Calculated properties

cubic Ta3VC4 (Pm-3m, cubic); r²SCAN; atomic volume: 10.7 Å³/atom